TlMn$_3$S$_5$ (P$\bar{1}$) by r2SCAN → calculated energy band gap 0.0 eV
NaPaBr$_4$ (C2/m) by HSE06 → calculated energy band gap 1.1 eV
Ca$_6$AgGa$_5$ (Cmmm) by r2SCAN → calculated energy band gap 0.0 eV
RbYVCl$_6$ (P$\bar{3}$1c) by HSE06 → calculated energy band gap 4.2 eV
Zr$_4$ZnSn (P4/mcc) by r2SCAN → calculated energy band gap 0.0 eV
Y$_4$AlSeS$_2$ (P2/m) by r2SCAN → calculated energy band gap 0.0 eV
NbAgZn$_6$ (P4/mmm) by r2SCAN → calculated energy band gap 0.0 eV
ZnNiFeF$_6$ (P4$_2$nm) by r2SCAN+U → calculated energy band gap 2.5 eV
Pu$_2$N$_2$Te (I4/mmm) by HSE06 → calculated energy band gap 0.0 eV
TlSe-type TlInS$_2$ (I4/mcm) by HSE06 → calculated energy band gap 1.4 eV; vs experiment: TlInS2 (C2/c): band gap 2.2 eV (indirect)
Na$_8$BaSr$_3$ (P3m1) by r2SCAN → calculated energy band gap 0.0 eV
Rb$_2$TlVOF$_5$ (I4mm) by HSE06 → calculated energy band gap 4.2 eV
KRhPbH$_6$ (F$\bar{4}$3m) by HSE06 → calculated energy band gap 2.8 eV
C$_{14}$H$_{10}$CuN$_2$O$_8$ (P$\bar{1}$) by HSE06 → calculated energy band gap 3.0 eV
Ti$_3$Se$_3$S (P6$_3$/m) by HSE06 → calculated energy band gap 0.0 eV
Cs$_2$CeTa$_2$O$_7$ (C2/m) by HSE06 → calculated energy band gap 0.0 eV
C$_6$H$_{11}$N$_2$O$_4$P (C222$_1$) by HSE06 → calculated energy band gap 6.3 eV
ZnMnF$_6$ (P$\bar{3}$1c) by HSE06 → calculated energy band gap 4.8 eV
AgTlK2Cl5 (P4/mmm) by r2SCAN+rVV10 → calculated energy band gap 0.0 eV
Tl2FeRhO6 (R3) by HSE06 → calculated energy band gap 0.9 eV
BaMo$_2$O$_5$(SeO$_3$)$_2$ (Cmc2$_1$) by HSE06 → calculated energy band gap 3.9 eV
LiNpTi$_2$O$_8$ (C2/m) by HSE06 → calculated energy band gap 2.5 eV
Sr$_4$SnTe$_5$ (I4) by HSE06 → calculated energy band gap 2.2 eV
LiAgCuF6 (C2/c) by HSE06 → calculated energy band gap 2.7 eV